Formula  Symmetry  Functional  Result  expt.
LuNi  Cmcm  DFT (r2SCAN)  density 10.54 g/cm³; cohesive energy 4.94 eV/atom; states at Fermi level 0.63 per eV per atom  -
MgMn$_{2}$  P6$_{3}$/mmc, #194  DFT (r2SCAN)  density 4.40 g/cm³; cohesive energy 2.69 eV/atom; states at Fermi level 0.553 per eV per atom  -
Ca2BeN2  I4/mmm  DFT (r2SCAN)  density 2.69 g/cm³; energy above competing phases -31 meV/atom; cohesive energy 4.65 eV/atom  -
AcO$_{6}$PaRa$_{2}$  Fm$\bar{3}$m, #225  DFT (r2SCAN)  density 8.50 g/cm³; energy above competing phases -13 meV/atom; cohesive energy 6.40 eV/atom  -
SiNH  P213  DFT-PBE  density 2.52 g/cm³; energy above competing phases 116 meV/atom; cohesive energy 4.54 eV/atom  -
STaW  P4/nmm, #129  DFT-PBE  density 12.38 g/cm³; energy above competing phases 204 meV/atom; cohesive energy 6.95 eV/atom; states at Fermi level 0.76 per eV per atom  -
C$_{2}$NNb$_{4}$  P2/c, #13  DFT (r2SCAN)  density 7.82 g/cm³; energy above competing phases 45 meV/atom; cohesive energy 7.35 eV/atom; states at Fermi level 0.41 per eV per atom  -
VO  Pmmn  r2SCAN+rVV10  density 5.78 g/cm³; cohesive energy 6.17 eV/atom  VO (Fm-3m): density 5.758 g/cm³; VO (cubic, Fm-3m): cohesive energy 6.1555 eV per atom (0 K)